Calculated properties

## Si2GeSn (R3m)
MACE-MPA-0 (machine-learned potential) results
ΔHf: 0.08 eV/atom

## (010)-oriented monoclinic Pb6SSe5 surface (#12), t_film = 19.7 Å
HSE06@PBE results
CBM depth below vacuum: 4.11 eV

## V2AlC MAX phase, C-site N, 1/8 substitution
PET-MAD-S 1.6 (machine-learned potential) results
energy of substitution: -1.26 eV

## orthorhombic calcium fluoride (CaF2) (#26), (010) surface plane, t_film = 4.2 Å
HSE06@PBE results
calculated band gap: 8.37 eV
expt.: bulk CaF2 (Fm-3m): band gap = 12.0 eV (298 K)

## monoclinic manganese tungsten oxide (MnWO4) (#13), (001) surface plane, t_film = 7.5 Å
PBE results
CBM depth below vacuum: 4.32 eV

## orthorhombic GaAlAsSb (#25), Sb-site Sn, -3% biaxial strain in the (001) plane ({001} in the parent tetragonal cell), 1/8 doping
LDA results
remark: doubtful: it includes the strain energy of another functional's geometry
energy of substitution: 1.04 eV

## monoclinic SnGeSe2 (#11), 2D sheet, thickness 1 layer
rev-vdW-DF2 results
ionization energy: 4.95 eV

## tetragonal Na3PSe4 (#114)
PBE results
K0: 20 GPa

## hexagonal Sc2Al intermetallic (#194), (10-10) surface plane, t_film = 12.7 Å
PBE results
mean nearest-neighbour distance: 2.879 angstrom
slab thickness between the outermost nuclei: 11.38 angstrom
smallest interatomic separation: 2.727 angstrom

## In2GaAs3 (P3m1), (11-20) surface, 4.2 Å film
PBEsol results
calculated direct band gap: 1.695 eV

## rhombohedral SnSb2Se2Te2 (#160), 2D sheet, thickness of 2 layers
rev-vdW-DF2 results
mean nearest-neighbour distance: 2.945 angstrom
thickness excluding van der Waals radii: 24.79 angstrom
avg. interlayer spacing: 13.79 angstrom

## orthorhombic tantalum oxide (Ta2O5) (#59)
PBE results
ΔHf: -2.84 eV/atom
expt.: Ta2O5 (phase not stated): formation enthalpy = -2100 kJ/mol, or -3.1 eV/atom (298 K)